formula & space group & case & functional & result \\
\hline
Ni8GeSi7 & Pm & +4.5% uniaxial strain along [100] & GGA-PBEsol & density of states within about 0.4 eV of the Fermi level 0.302 states/eV per atom; uniaxial stress, positive in tension 4.109 GPa \\
NaVPO₅ & C2/c & without spin polarization & AM05 & density of states within about 0.4 eV of the Fermi level 0.470 states/eV per atom; energy relative to the ferromagnetic start 185.3 meV per V atom \\
Ti₃W₂Al₁₁ & P4mm & -1.6% uniaxial deformation along [110] & GGA-PBE & density of states within about 0.4 eV of the Fermi level 0.389 states/eV per atom \\
W₃AlC₂ & P6₃/mmc & +2.25% [112̄0]/[0001] shear strain & GGA-PBEsol & density of states within about 0.4 eV of the Fermi level 0.648 states/eV per atom; energy relative to the unstrained cell 2.032 meV/atom; shear stress 2.344 GPa \\
WTi₂VO₈ & Pmmm & - & PW91 & density of states within about 0.4 eV of the Fermi level 0.481 states/eV per atom; spin polarisation near the Fermi level 57.11 %; largest spin moment on one atom 1.304 μB \\
Th₅Sb₃ & P6₃/mcm & at 4 GPa & GGA-PBEsol & density of states within about 0.4 eV of the Fermi level 1.071 states/eV per atom \\
WMo₂N₃ & P3̄m1 & -1% uniaxial deformation along [0001] & r²SCAN & density of states within about 0.4 eV of the Fermi level 0.448 states/eV per atom; energy relative to the unstrained cell 1.954 meV/atom; uniaxial stress, positive in tension -6.730 GPa \\
NbMoCu₃Al₃ & Pm & +1.5% [100]/[010] shear strain & GGA-PBE & density of states within about 0.4 eV of the Fermi level 0.555 states/eV per atom; energy relative to the unstrained cell 1.138 meV/atom; shear stress 1.672 GPa \\
In₂PI & P3m1 & under biaxial strain of +1.6% in the (0001) plane & r2SCAN+D4 & density of states within about 0.4 eV of the Fermi level 0.189 states/eV per atom \\
Cs₂HgGeBr₆ & P4/mmm & under biaxial strain of -3% in the (001) plane & MS2 & density of states within about 0.4 eV of the Fermi level 0.068 states/eV per atom \\
312 MAX phase Ti₃C₂Ge & - & - & LAK & density of states within about 0.4 eV of the Fermi level 0.310 states/eV per atom \\
CaMgTe₂Se₈ & I4̄ & at 4 GPa & GGA-PBE & density of states within about 0.4 eV of the Fermi level 0.430 states/eV per atom \\
η′-Cu₆Sn₅ & - & under biaxial strain of +1.5% in the (001) plane & WC & density of states within about 0.4 eV of the Fermi level 0.334 states/eV per atom \\
HfTiSiGe & Pmma & - & GGA-PBE & density of states within about 0.4 eV of the Fermi level 0.578 states/eV per atom; shear modulus (Hill average) 36.14 GPa; Young's modulus (Hill average) 98.17 GPa; Poisson's ratio (Hill average) 0.358; longitudinal speed of sound in a polycrystal 4.526 km/s; transverse speed of sound in a polycrystal 2.126 km/s \\
WSn₃S₃Se₅ & P3m1 & - & DFT-LDA & density of states within about 0.4 eV of the Fermi level 0.272 states/eV per atom \\
NbPt₃Se₈ & P2/m & - & r2SCAN+rVV10 & density of states within about 0.4 eV of the Fermi level 0.361 states/eV per atom \\